r²SCAN+U run on Ru2FeRbO8 [C2/m] finished: electric field gradient Vzz at Ru = 5.29 ×10²¹ V/m², asymmetry parameter of the electric field gradient at Ru = 0.37, absolute value of the nuclear quadrupole coupling constant of ruthenium = 58.9 MHz, position of the highest-frequency peak in the ruthenium NQR spectrum = 17.2 MHz
r2SCAN run on Ca2Ir2InSn3 [Cm] finished: volume-normalised absorption cross-section of a small spherical particle in water over 400–700 nm = 17 μm²/μm³, volume-normalised absorption cross-section of a small spherical particle in water over 700–1350 nm = 6.9 μm²/μm³
r²SCAN+U+rVV10 run on VNiTlBr6 [C2] finished: average partial charge on thallium by Bader partitioning = 0.73 e, average partial charge on nickel by Bader partitioning = 1.02 e, average partial charge on vanadium by Bader partitioning = 1.63 e, average partial charge on bromine by Bader partitioning = -0.56 e
r2SCAN run on MnCu5Zn8 [C2] finished: ρλ product along the least favorable axis = 17.0 ×10⁻¹⁶ Ω m², spin polarisation of the current = 17 %
HSE06 run on Cr3BaCsF12 [C2/c] finished: calculated smallest direct gap = 5.05 eV
r²SCAN+rVV10 run on Bi2PtRhBa [P21/m] finished: N_5d(EF) of Ba in states/(eV·Ba atom) = 0.40, N_4d(EF) of Rh in states/(eV·Rh atom) = 0.90, N_5d(EF) of Pt in states/(eV·Pt atom) = 0.28, N_6s(EF) of Bi in states/(eV·Bi atom) = 0.047, N_6p(EF) of Bi in states/(eV·Bi atom) = 0.46
r2SCAN run on BiCuO3 [P21/c] finished: electron eff. mass (2° off the (100) normal) = 1.1 m0, electron effective mass me* along the b direction = 2.4 m0, me* at 2° from c = 3.3 m0
r²SCAN+rVV10 shifted to the HSE06 gap run on C22H24N2NiO8 [P-1] finished: 589 nm refractive index along an indicatrix axis inclined at 25° to b = 1.60, RI at 589 nm (vibration direction 33° from a) = 1.87, n(589 nm) at 43° from c = 2.35